DFT results

We ran HSE on Ru-site Nb in hexagonal Ru2B3 in P63/mmc, No. 194 (1 in every 16 substituted) and found that its substitutional energy is 0.66 eV. We ran HSE on Se-site I in tetragonal Cd4SSe2Te in I-42m, No. 121 (1 in every 8 substituted) (remark: doubtful: it includes the strain energy of another functional's geometry) and found that its substitutional energy is 1.35 eV. When Li substituting for Ir in NbIr in P4/mmm (1 in 16) is calculated with optB88-vdW (remark: doubtful: it includes the strain energy of another functional's geometry), the substitutional energy is 1.65 eV. We ran GGA-PBEsol on Au-site Pd in tetragonal AuZrGe2 in P4/mmm, No. 123 (1 in every 8 substituted) and found that its substitutional energy is -0.71 eV.